Computed values

According to PET-OMat-S (machine-learned potential), Sc3In3Ga2BAl3N12 (P3) has a volume per atom of 12.6 Å3/atom. At the PBE+D3(BJ) level, substitutional Bi on the Se site (site 2 of 4) in ordered W0.5Mo0.5Se2 (P-3m1, No. 164) (1/24 substitution) (remark: doubtful) shows a total spin magnetic moment of the cell of 0.500 Bohr magnetons and a largest local magnetic moment (spin contribution) of 0.078 Bohr magnetons. According to LDA, a two-dimensional crystal of NbSSe (P6_3mc, No. 186) (layer count 3) (remark: doubtful) has a work function φ of 6.10 eV. At the LDA level, Pt3SeS5 (P3m1, No. 156) shows a density of states N(E) averaged over approximately EF ± 0.4 eV of 0.155 states/eV per atom. At the PBEsol+U level, the (001) surface plane of α-sodium vanadium trioxide (film 8.3 angstroms in thickness) (remark: doubtful: it includes the strain energy of another functional's geometry) shows a surface energy σ of 0.48 J m⁻². According to r2SCAN, Cd3PbS2Se2 (I4/mmm, No. 139) has a volume per atom of 23.3 Å3/atom. At the PBEsol level, substitutional Zn on the Al site (site 4 of 5) in LiCuAl10O16 (P2/m, No. 10) (1/10 substitution) shows a ΔE_sub of 3.10 eV. According to PET-OMat-S (machine-learned potential), Pb substituting for Al (next to 4 Ag and 8 Al) in AgAl3 (C2/m) (1 in 27) has a ΔE_sub of 1.08 eV. At the r2SCAN+rVV10 level, Ga3As2Sb (Imm2, No. 44) shows a calculated electronic band gap of 0.15 eV. At the HSE06@PBE level, the (010) surface of Ga5As4Sb (Cm) (4.1 Å film) shows a calculated lowest direct band-gap energy E_dir of 2.230 eV. At the r2SCAN level, the (11-20) surface of Ga4P2AsSb (R3m) (8.0 Å film) shows an E_vac − E_CBM of 4.02 eV. At the PBE level, substitutional Ga on the Si site in CaGeSi (Cm, No. 8) (1/12 substitution) shows a density of states N(E) averaged over approximately EF ± 0.4 eV of 0.170 states/eV per atom. According to PBEsol, Cs2AgInCl2F4 (I4/mmm, No. 139) has an effective mass of electrons of 0.45 m0. At the LDA level, a sheet of 1T-SnSe2 (P-3m1) (2 layers) shows an E_vac − E_CBM of 5.61 eV. Measurements on SnSe2 (P-3m1) find an electron affinity of 5.18 eV (n-type). At the PET-OMAD-S (machine-learned potential) level, lithium vanadium oxyfluoride (Li2VO2F) (C2/m, No. 12) shows a volume per atom of 8.2 Å3/atom. According to rSCAN, W3Ge2Si4 (Fmm2) has a density of states N(E) averaged over approximately EF ± 0.4 eV of 0.137 states/eV per atom. At the PBE level, Hg2Mg5ZnS4Se4 (P1) shows an effective mass of electrons of 0.17 m0. According to LDA, a neutral Mo vacancy in NbMoCr2Al2C2 (P3m1) (32-atom cell, from the pure elements) has an energy of formation of 2.32 eV. At the PBEsol level, the (010) surface plane of AlBN2 (Pmc2_1, No. 26) (film 5.0 angstroms in thickness) shows a mean nearest-neighbour distance of 1.638 Å, a film thickness t from the outermost nuclear positions of 3.162 Å and a shortest interatomic contact of 1.565 Å. At the optB86b-vdW level, the (100) surface plane of Zr6CN5 (C2/m, No. 12) (film 4.9 angstroms in thickness) (remark: doubtful: the k-mesh, or the interpolation on it, may be too coarse) shows a density of states N(E) averaged over approximately EF ± 0.2 eV of 0.518 states/eV per atom. At the LDA level, In2AlPSb2 (Cm, No. 8) (remark: doubtful: it includes the strain energy of another functional's geometry) shows a ΔHf of -0.18 eV/atom. According to PBE, the (001) surface plane of KSbS2 (C2/c, No. 15) (film 5.9 angstroms in thickness) has a surface energy σ of 0.12 J m⁻². At the r2SCAN level, a neutral vacant O site (site 2 of 6) in WReO6 (Cmmm, No. 65) (simulation box of 24 atoms) shows a mean outward NN displacement Δr around the defect of 0.166 Å and a maximum atomic displacement in the host lattice of 0.356 Å. At the LDA level, the (100) surface plane of Pb4SnS5 (I4/mmm, No. 139) (film 8.5 angstroms in thickness) shows an E_vac − E_VBM of 4.77 eV.